Calculated properties

We ran ωB97M-V//ωB97X-D3(BJ) on the gas-phase ion-pair formation e⁻ + SiCl2(NMe2)2 → SiCl2(NMe2)⁻ + NMe2⁺ (rearranged) + e⁻ (remark: not checked against measurements) and found that its thermochemical threshold energy at 0 K is 7.61 eV.

We ran r2SCAN meta-GGA on an O atom (bonded to 2 In and 1 Ga; 3.23 Å from the defect) at interstitial H (charge -1; as H on metal; nearest metals In at 1.8 Å, In at 1.9 Å, Ga at 2.8 Å, In at 3.1 Å and In at 3.4 Å) in amorphous ternary oxide containing indium and gallium in a mole ratio of 3 to 1 (remark: such values missed their lab check; a learned potential made the glass; usually not the lowest form at this charge) and found that its quadrupole coupling C_Q of ¹⁷O is 4.95 MHz and its field-gradient asymmetry η is 0.80.